First-principles data

According to MACE-MPA-0+D3(BJ) (machine-learned potential), tungsten molybdenum sulfide (W2MoS6) (space group Cm) has a volume of 17.6 Å³/atom.

According to HSE06@PBE, ordered In0.5Al0.25Ga0.25S0.5Te0.5 (space group C2) has a computed Eg of 0.92 eV.

At the PBEsol level, Fe substituting for Co in KCo2In9 (space group P6/mmm) (1 in 4) shows a spin polarisation in the vicinity of the Fermi level of -10.84 %, a net magnetic moment of the simulation cell (spin only) of 0.435 μB and a maximum local spin moment of 0.802 μB.

At the LDA level, the (001) facet of scheelite-type zirconium(IV) silicate (7.8 Å thin film) shows an electron affinity of 3.61 eV.

According to PBEsol, the (11-20) facet of hafnium vanadium nitride (HfVN2) (space group P-6m2) (3.6 Å thin film) has a workfunction of 2.77 eV.

According to PBE0, lithium scandium cobalt hydride (LiScCoH5) (space group P4/nmm) has a computed maximum bandgap in the neighbourhood of the Fermi energy of 2.019 eV and a computed E_LUMO − E_HOMO of 2.019 eV.

At the PBE level, a (110) film of InAs (about 9 Å thick, with P for the outermost As) shows a computed Eg of 1.00 eV.

According to rVV10, a sheet of WMoO6 (space group Pm) (2 layers) has a direction-averaged hole mass mh (harmonic mean) of 1.236 mₑ.

At the LDA level, a sheet of Sn3SSe5 (space group Cm) (1 layer) shows a direction-averaged hole mass mh (harmonic mean) of 0.381 mₑ.

At the PET-MAD-S 1.6+D3(BJ) (machine-learned potential) level, ordered InSe0.5S0.5 (space group Pmn21) shows a shear modulus (VRH average) of 20.74 GPa, a VRH Young's modulus of 51.54 GPa, a highest Γ-point phonon frequency of the simulation cell of 311.6 cm-1, a mixing energy relative to InS and InSe in the Pnnm structure of 6.756 meV atom⁻¹, a νH of 0.242 and a polycrystalline longitudinal sound velocity of 3.299 km/s.

At the PET-OMat-S (machine-learned potential) level, Sn substituting for In in ScInO3 (space group R3c) (1 in 8) shows a ΔE_sub of 0.16 eV.

As measured, CdO (Fm-3m) has a = 4.695 Å (cubic). At the PBEsol level, B1 cadmium monoxide shows an a-axis lattice constant of 4.686 Å.

According to r2SCAN, the (100) facet of ThCr2Si2-type Ir2LaSi2 (6.2 Å thin film) has a workfunction of 4.18 eV.

At the rSCAN level, the (100) facet of orthorhombic tungsten monophosphide (14.2 Å thin film) (remark: doubtful: it includes the strain energy of another functional's geometry) shows a surface energy of 2.37 J m-2.

At the MACE-MPA-0+D3(BJ) (machine-learned potential) level, ordered W0.5Mo0.5Se2 (space group C2/m) shows a volume of 20.6 Å³/atom.

According to PBEsol, the (001) facet of ordered Zr0.5Ti0.5O2 (space group P2/c) (10.2 Å thin film) has a surface energy of 1.10 J m-2.